compound, symmetry, system, functional, remark, result, experimental value
AlBi₇Si₈O₂₈, #1, -, B3LYP, -, volume 13.7 Å³ per atom, -
Mg₃Sb₂As₂O₆F₆, #42, -, r2SCAN+rVV10, -, density 4.45 g/cm³; cohesive energy 4.61 eV/atom, -
Li4Ba3Si2N6, C2/m, -, r2SCAN+rVV10, -, net magnetic moment 0.00 μB per atom, -
Na4Ga3Ge3O12(OH), R3c, -, "derived from HSE06, and from the study of self-trapping (r2SCAN, with the carrier's self-interaction removed), with any spin-orbit correction", -, "computed band gap, with any spin-orbit shift, less the depth of the self-trapped hole's level 1.81 eV", -
Pt₄Co₅Mn, #11, -, r²SCAN, -, largest atomic moment 3.73 μB; magnetisation 1.32 T; size of the spin polarisation at Fermi level 37 %; lead of parallel spins over the best other order 20 meV per magnetic atom, -
V₂Ga₃La₃O₁₂, #230, -, r²SCAN, the magnetic order is undecided, net magnetic moment 0.00 μB per atom, -
ZnMgTe₂, #115, -, a search for surface states (r2SCAN+rVV10), may differ on a face or cut of like energy, computed part of the gap that surface states fill 0.00 eV; computed reach of filled surface states into the gap 0.00 eV; computed reach of empty surface states into the gap 0.00 eV, -
Cs3AgTe, Pnma, -, HSE, -, computed least direct gap 2.09 eV; computed band gap with spin-orbit coupling 2.01 eV, -
Zr₃O, #74, -, r²SCAN, -, formation energy -1.51 eV per atom, -
BeZnO₂(110) slab, #33, -, r²SCAN, -, surface energy 1.31 J/m², -
Ca₃CsO, #99, -, r²SCAN, -, formation energy -1.23 eV per atom, -
Mg11BeSnSi11As24, P1, (1-12) surface, r²SCAN, -, surface energy 0.75 J/m², -
Nb₄Ir₂N₃, #160, -, r²SCAN, -, density 11.86 g/cm³; energy above competing phases 173 meV/atom; cohesive energy 6.96 eV/atom; states at Fermi level 0.43 per eV per atom, -
Fe6GeSb3, R3m, -, r²SCAN, -, density 7.92 g/cm³; energy above competing phases 113 meV/atom; cohesive energy 3.88 eV/atom; states at Fermi level 0.26 per eV per atom, -
GaIn₂Ni₂(0001) slab, #164, non-spin-polarized, GGA-PBEsol, -, surface energy 1.15 J/m², -
Zn4Se3Br2, I-4m2, -, HSE, -, computed band gap 2.97 eV, -
Sc3Ti2Ge3, P63/mcm, -, r²SCAN, -, largest atomic moment 0.86 μB; magnetisation 0.20 T; size of the spin polarisation at Fermi level 12 %; lead of parallel spins over the best other order 15 meV per magnetic atom, -
In₂SrO₄, #227, -, r²SCAN, -, computed band gap 2.39 eV, "In2SrO4 (tunnel structure, Pnma): band gap 3.6 eV"
Pd2Se, Pnma, (211) surface, r²SCAN, -, surface energy 0.55 J/m², -
Si₄₁C₃₉, #8, -, an optimally tuned hybrid, -, computed band gap 3.09 eV, -
TiMg₆O₈, #12, -, HSE, -, formation energy -2.88 eV per atom, -
Al₁₅Hg₂Ag₁₅O₃₂, #12, -, HSE, -, computed band gap 1.19 eV, -
ZnMgO₂, #141, -, r²SCAN, -, net magnetic moment 0.00 μB per atom, -
Sn₁₅AgCsTe₁₅, #1, -, r2SCAN+rVV10, -, net magnetic moment 0.00 μB per atom, -